Simulation summary

With rev-vdW-DF2, we obtain for atomic C adsorbed on Mo(110) precovered with 6.2 Br per nm² (1.12 nm² cell) a shortest C-Mo distance (adsorbate C, surface Mo) of 1.99 angstrom.